First-principles data

crystal, case, theory, remark, final-state term of ΔE_B(O 1s) relative to the substrate peak [eV]
"hydroxylated wurtzite ZnO(0001), with 5.6 bridging OH per nm²", "surface O atom (bonded to H and Zn, and to Sn of the adsorbate; 0.7 Å above the adsorbate-free surface's top heavy atom) beside the adsorbed product of the step O-H* + SnI4 → O-SnI3* + HI, coverage 0.92 per nm²", r²SCAN ΔSCF on r²SCAN+rVV10 geometries, "its lab check passed, but had no case like this; the slab has an unscreened polarization field; the product may have lower forms", 0.74